Calculated properties

Calculations on Cu4FeSi2S7 [C2] with MACE-MPA-0 (machine-learned potential) (remark: not the ground state) yield a cell volume per atom of 18.1 Å³/atom.